Calculated properties

Formula & Symmetry & System & Theory & Remark & Result \\
\hline
GaAl$_{3}$N$_{3}$As & P3m1, No. 156 & - & r²SCAN & - & a 3.310 Å; c-axis lattice parameter 11.09 Å \\
Ca2In4O7N & P1 & far pair & HSE & doubtful: it includes the strain energy of another functional's geometry & energy of the pair relative to the two isolated defects -0.029 eV \\